alpha-VO(SO4) in P4/n by r²SCAN+U+rVV10 => VB effective density of states at 300 K 3.2e+20 cm⁻³, separation of the two highest valence bands in the VBM spin channel 0.00 eV, energy separation between the spin-up and spin-down valence-band maxima 1.34 eV